Simulation summary

Formula; Symmetry; System; Functional; Result
RbAsS2; Cc; (010)-plane biaxial strain: +1%; r2SCAN; calculated band gap 2.23 eV
TiSn2S3Se3; P3m1; -; optB88-vdW; volume 24.1 Å³/atom